Simulation summary

MoCl<sub>4</sub>* → MoCl<sub>3</sub>* + Cl* on Mo(110) precovered with 14.3 Zn/nm², slab cell with a surface area of 1.12 nm² by harmonic transition-state theory on r2SCAN+rVV10//rev-vdW-DF2 (remark: the same calculation in rev-vdW-DF2 missed its lab check on clean surfaces' barriers; may be too fast, as any rise to the separated fragments isn't counted) -> log10 of the forward rate constant in s⁻¹ (200 °C) 2.4, log10 of the forward rate constant in s⁻¹ (300 °C) 4.2, log10 of the forward rate constant in s⁻¹ (400 °C) 5.6, log10 of the reaction probability per collision from the gas (300 °C) 0.0
elementary step *SiHF → *SiH + *F on the Si/Ti-terminated (131) facet of TiSi<sub>2</sub> (C54 structure, a < b < c) by harmonic transition-state theory on optB88-vdW//rev-vdW-DF2 (remark: the same calculation in rev-vdW-DF2 missed its lab check on barriers; the saddle is mainly another motion than the bond's breaking) -> log10 of the forward rate constant in s⁻¹ (200 °C) 10.8, log10 of the forward rate constant in s⁻¹ (300 °C) 11.1, log10 of the forward rate constant in s⁻¹ (400 °C) 11.4, log10 of the backward rate constant in s⁻¹ (300 °C, per site at unit coverages) 4.4
CHC* → C2* + H* on Cu(111) by harmonic transition-state theory on RPBE//rev-vdW-DF2 -> log10 of the forward rate constant in s⁻¹ (200 °C) -1.8, log10 of the forward rate constant in s⁻¹ (300 °C) 0.8, log10 of the forward rate constant in s⁻¹ (400 °C) 2.6, log10 of the backward rate constant in s⁻¹ (300 °C, per site at unit coverages) 5.8
CCHCHCC_ads → CHCHCC_ads + C<sub>ads</sub> on Mo<sub>2</sub>N(001) (β phase, Mo/N surface termination) by harmonic transition-state theory on r2SCAN+rVV10//rev-vdW-DF2 (remark: the same calculation in rev-vdW-DF2 missed its lab check on barriers) -> log10 of the forward rate constant in s⁻¹ (200 °C) 4.5, log10 of the forward rate constant in s⁻¹ (300 °C) 5.9, log10 of the forward rate constant in s⁻¹ (400 °C) 6.8, log10 of the backward rate constant in s⁻¹ (300 °C, per site at unit coverages) 0.8
reaction (Cp)* → cyclo[CCHCHCHCH]* + H* on Si-terminated MnP-type RhSi(011) (axes b < a < c) by harmonic transition-state theory on optB88-vdW//rev-vdW-DF2 (remark: the same calculation in rev-vdW-DF2 missed its lab check on barriers; the barrier may be too low, as DFT didn't follow the whole path) -> log10 of the forward rate constant in s⁻¹ (200 °C) 0.6, log10 of the forward rate constant in s⁻¹ (300 °C) 2.8, log10 of the forward rate constant in s⁻¹ (400 °C) 4.3, log10 of the backward rate constant in s⁻¹ (300 °C, per site at unit coverages) 4.8
reaction Ru(EtCp)2* → Ru(cyclo[C(CH2CH2)CHCHCHCH])(EtCp)* + H* on Ru(10-11) by harmonic transition-state theory on RPBE//rev-vdW-DF2 (remark: the reactant is unbound in this method, so this means little) -> log10 of the forward rate constant in s⁻¹ (200 °C) 2.0, log10 of the forward rate constant in s⁻¹ (300 °C) 3.7, log10 of the forward rate constant in s⁻¹ (400 °C) 5.0
the reaction SiClF2* → SiClF* + F* on Si-terminated hexagonal MoSi2(10-11) by harmonic transition-state theory on r2SCAN+rVV10//rev-vdW-DF2 (remark: the same calculation in rev-vdW-DF2 missed its lab check on barriers) -> log10 of the forward rate constant in s⁻¹ (200 °C) 12.2, log10 of the forward rate constant in s⁻¹ (300 °C) 12.2, log10 of the forward rate constant in s⁻¹ (400 °C) 12.2, log10 of the backward rate constant in s⁻¹ (300 °C, per site at unit coverages) 10.8
reaction Ta(N(CH3)2)3(NH3)* → Ta(HN(CH3)2)(N(CH3)2)2(NH2)* on N-terminated ε-TaN(10-11) by harmonic transition-state theory on RPBE//rev-vdW-DF2 -> log10 of the forward rate constant in s⁻¹ (200 °C) 5.5, log10 of the forward rate constant in s⁻¹ (300 °C) 6.9, log10 of the forward rate constant in s⁻¹ (400 °C) 7.8, log10 of the backward rate constant in s⁻¹ (300 °C) 5.8
cleavage of adsorbed cyclo[CH(SiCl<sub>2</sub>)CHCHCHCH] into adsorbed cyclopentadienyl and adsorbed SiCl<sub>2</sub> on the mixed Co/Si-terminated CoSi(100) surface by harmonic transition-state theory on RPBE//rev-vdW-DF2 -> log10 of the forward rate constant in s⁻¹ (200 °C) 8.3, log10 of the forward rate constant in s⁻¹ (300 °C) 9.2, log10 of the forward rate constant in s⁻¹ (400 °C) 9.8, log10 of the backward rate constant in s⁻¹ (300 °C, per site at unit coverages) 10.4
reaction Co(tmeda)Cl2* + SiH3* → Co(tmeda)Cl* + SiH3Cl* on Si-terminated CoSi2(111), tmeda: tetramethylethylenediamine by harmonic transition-state theory on rev-vdW-DF2 (remark: this method missed its lab check on barriers; only an estimate, as no saddle converged) -> log10 of the forward rate constant in s⁻¹ (200 °C, per site at unit coverages) 10.2, log10 of the forward rate constant in s⁻¹ (300 °C, per site at unit coverages) 10.2, log10 of the forward rate constant in s⁻¹ (400 °C, per site at unit coverages) 10.2, log10 of the backward rate constant in s⁻¹ (300 °C, per site at unit coverages) 9.8
the reaction HCl* → Cl* + H* on Ni-terminated δ-Ni2Si(100) (axes b < a < c) by harmonic transition-state theory on r2SCAN+rVV10//rev-vdW-DF2 (remark: the same calculation in rev-vdW-DF2 missed its lab check on barriers; the saddle is mainly another motion than the bond's breaking) -> log10 of the forward rate constant in s⁻¹ (200 °C) 12.5, log10 of the forward rate constant in s⁻¹ (300 °C) 12.6, log10 of the forward rate constant in s⁻¹ (400 °C) 12.6, log10 of the backward rate constant in s⁻¹ (300 °C, per site at unit coverages) 3.4, log10 of the reaction probability per collision from the gas (300 °C) 0.0
surface reaction Al(C<sub>2</sub>H<sub>5</sub>)<sub>3</sub>I_ads + Cu_ads → Al(C<sub>2</sub>H<sub>5</sub>)<sub>2</sub>I_ads + Cu(C<sub>2</sub>H<sub>5</sub>)_ads on Al-terminated θ-CuAl<sub>2</sub>(001) by harmonic transition-state theory on r2SCAN+rVV10//rev-vdW-DF2 (remark: the same calculation in rev-vdW-DF2 missed its lab check on barriers; the surface itself rearranges; the saddle is only one stage's, and another may be higher; DFT didn't follow the whole path; further bonds break past the saddle) -> log10 of the forward rate constant in s⁻¹ (200 °C, per site at unit coverages) 3.2, log10 of the forward rate constant in s⁻¹ (300 °C, per site at unit coverages) 4.8, log10 of the forward rate constant in s⁻¹ (400 °C, per site at unit coverages) 6.0
Al(Me-amd)(CH<sub>3</sub>)(a) → Al(CH<sub>3</sub>)(a) + Me-amd(a) over Al<sub>3</sub>Sc(111) with Al/Sc termination, Me-amd: N,N'-dimethylacetamidinate by harmonic transition-state theory on RPBE//rev-vdW-DF2 (remark: DFT didn't follow the whole path) -> log10 of the forward rate constant in s⁻¹ (200 °C) 6.7, log10 of the forward rate constant in s⁻¹ (300 °C) 7.6, log10 of the forward rate constant in s⁻¹ (400 °C) 8.2, log10 of the backward rate constant in s⁻¹ (300 °C, per site at unit coverages) 12.0
CH<sub>3</sub>CH<sub>2</sub>CH<sub>2</sub>CH* → CH<sub>3</sub>CH<sub>2</sub>CH<sub>2</sub>C* + H* on W(110) by harmonic transition-state theory on r2SCAN+rVV10//rev-vdW-DF2 (remark: the same calculation in rev-vdW-DF2 missed its lab check on barriers) -> log10 of the forward rate constant in s⁻¹ (200 °C) 11.7, log10 of the forward rate constant in s⁻¹ (300 °C) 12.1, log10 of the forward rate constant in s⁻¹ (400 °C) 12.4, log10 of the backward rate constant in s⁻¹ (300 °C, per site at unit coverages) 2.9
the reaction Co(acac)3* → Co(CH3C(O)CHC(CH2)O)(acac)2* + H* on Al/Co-terminated CoAl(110), acac: acetylacetonate by harmonic transition-state theory on RPBE//rev-vdW-DF2 (remark: the reactant is unbound in this method, so this means little) -> log10 of the forward rate constant in s⁻¹ (200 °C) 10.1, log10 of the forward rate constant in s⁻¹ (300 °C) 10.6, log10 of the forward rate constant in s⁻¹ (400 °C) 10.9
reaction (MeCp)* + O* → cyclo[C(CH2)CHCHCHCH]* + OH* on Ir(211) by harmonic transition-state theory on r2SCAN+rVV10//rev-vdW-DF2 (remark: the same calculation in rev-vdW-DF2 missed its lab check on barriers) -> log10 of the forward rate constant in s⁻¹ (200 °C, per site at unit coverages) -1.3, log10 of the forward rate constant in s⁻¹ (300 °C, per site at unit coverages) 1.2, log10 of the forward rate constant in s⁻¹ (400 °C, per site at unit coverages) 2.9, log10 of the backward rate constant in s⁻¹ (300 °C, per site at unit coverages) -1.6
elementary step *SiCl<sub>3</sub>N(C(CH<sub>3</sub>)(NCH<sub>3</sub>))(CH<sub>3</sub>) → *SiCl<sub>2</sub>N(C(CH<sub>3</sub>)(NCH<sub>3</sub>))(CH<sub>3</sub>) + *Cl over IrSi(011) (Si-terminated, cell with b < a < c) by harmonic transition-state theory on optB88-vdW//rev-vdW-DF2 (remark: the same calculation in rev-vdW-DF2 missed its lab check on barriers; a lower, chelated state may have been missed; DFT didn't follow the whole path) -> log10 of the forward rate constant in s⁻¹ (200 °C) 8.5, log10 of the forward rate constant in s⁻¹ (300 °C) 9.2, log10 of the forward rate constant in s⁻¹ (400 °C) 9.7
the reaction Al(CH3)2BrCl* + TiBr3* → Ti(CH3)Br3* + Al(CH3)BrCl* on Al-terminated Al3Ti(110) by harmonic transition-state theory on r2SCAN+rVV10//rev-vdW-DF2 (remark: the same calculation in rev-vdW-DF2 missed its lab check on barriers; may include the slab's own magnetism; the program warned about an electronic state; the saddle is only one stage's, and another may be higher; DFT didn't follow the whole path) -> log10 of the forward rate constant in s⁻¹ (200 °C, per site at unit coverages) 1.0, log10 of the forward rate constant in s⁻¹ (300 °C, per site at unit coverages) 2.9, log10 of the forward rate constant in s⁻¹ (400 °C, per site at unit coverages) 4.2
the reaction Ni(acac)2* → Ni(acac)* + acac* on Al/Ni-terminated NiAl(110) precovered with 2.4 CH3 per nm², 1.64 nm² cell, acac: acetylacetonate by harmonic transition-state theory on optB88-vdW//rev-vdW-DF2 (remark: the same calculation in rev-vdW-DF2 missed its lab check on clean surfaces' barriers; only an estimate, as no saddle converged; may be too fast, as any rise to the separated fragments isn't counted) -> log10 of the forward rate constant in s⁻¹ (200 °C) 5.5, log10 of the forward rate constant in s⁻¹ (300 °C) 6.8, log10 of the forward rate constant in s⁻¹ (400 °C) 7.6
the reaction CH3C(CH2)N* → CH3C(CH)N* + H* on Co(0001) by harmonic transition-state theory on r2SCAN+rVV10//rev-vdW-DF2 (remark: the same calculation in rev-vdW-DF2 missed its lab check on barriers) -> log10 of the forward rate constant in s⁻¹ (200 °C) 7.0, log10 of the forward rate constant in s⁻¹ (300 °C) 8.1, log10 of the forward rate constant in s⁻¹ (400 °C) 8.9, log10 of the backward rate constant in s⁻¹ (300 °C, per site at unit coverages) 8.4
surface reaction Al(acac)(ads) → Al(ads) + acac(ads) on Rh(211), acac: acetylacetonate by harmonic transition-state theory on r2SCAN+rVV10//rev-vdW-DF2 (remark: the same calculation in rev-vdW-DF2 missed its lab check on barriers; the slab's lower magnetic state isn't used) -> log10 of the forward rate constant in s⁻¹ (200 °C) -5.4, log10 of the forward rate constant in s⁻¹ (300 °C) -2.1, log10 of the forward rate constant in s⁻¹ (400 °C) 0.2, log10 of the backward rate constant in s⁻¹ (300 °C, per site at unit coverages) 4.3
NHN* → NH* + N* on Ni(111) by harmonic transition-state theory on rev-vdW-DF2 (remark: this method missed its lab check on barriers) -> log10 of the forward rate constant in s⁻¹ (200 °C) 5.5, log10 of the forward rate constant in s⁻¹ (300 °C) 6.6, log10 of the forward rate constant in s⁻¹ (400 °C) 7.4, log10 of the backward rate constant in s⁻¹ (300 °C, per site at unit coverages) -4.1
I atom transfer from adsorbed SiI<sub>3</sub> to the Si-terminated TaSi<sub>2</sub>(10-12) surface, leaving SiI<sub>2</sub>* by harmonic transition-state theory on r2SCAN+rVV10//rev-vdW-DF2 (remark: the same calculation in rev-vdW-DF2 missed its lab check on barriers) -> log10 of the forward rate constant in s⁻¹ (200 °C) 11.8, log10 of the forward rate constant in s⁻¹ (300 °C) 12.0, log10 of the forward rate constant in s⁻¹ (400 °C) 12.1
cleavage of one H atom from adsorbed Si<sub>3</sub>H<sub>8</sub> to form SiH<sub>3</sub>SiH<sub>2</sub>SiH<sub>2</sub>* and H* on the Sc/Si termination of ScSi(010) (axes chosen so that c < a < b) by harmonic transition-state theory on r2SCAN+rVV10//rev-vdW-DF2 (remark: the same calculation in rev-vdW-DF2 missed its lab check on barriers; it probably has a faster way to split) -> log10 of the forward rate constant in s⁻¹ (200 °C) 12.3, log10 of the forward rate constant in s⁻¹ (300 °C) 12.5, log10 of the forward rate constant in s⁻¹ (400 °C) 12.7, log10 of the reaction probability per collision from the gas (300 °C) 0.0